Computed values

transition-state theory on r2SCAN+rVV10 (no better than guessing on published processes) predicts that the initial uptake of RuO4 after the inhibitor pyrrole (100 Pa; a full layer wherever it stays) on bare Cu(111) vs. a-SiO₂ (4.1 OH/nm²) (P_prec = 10 Pa) (remark: this method missed its lab check on sticking probabilities; first steps on ideal surfaces, not a film's selectivity; one patch of a glass that a learned potential made; the limits are for a further step that takes 1 s or no time; the slab has a lower form; this approach missed its lab check on selectivity; uptake on Cu(111) is rough; uptake on SiO2 is rough) has a lower limit of log10 of the uptake rate on Cu(111) over that on SiO2 (150 °C) of 11.3, a lower limit of log10 of the uptake rate on Cu(111) over that on SiO2 (250 °C) of 10.0, a lower limit of log10 of the uptake rate on Cu(111) over that on SiO2 (350 °C) of 9.1, a upper limit of log10 of the uptake rate on Cu(111) over that on SiO2 (150 °C) of 23.4, a upper limit of log10 of the uptake rate on Cu(111) over that on SiO2 (250 °C) of 22.0 and a upper limit of log10 of the uptake rate on Cu(111) over that on SiO2 (350 °C) of 21.1.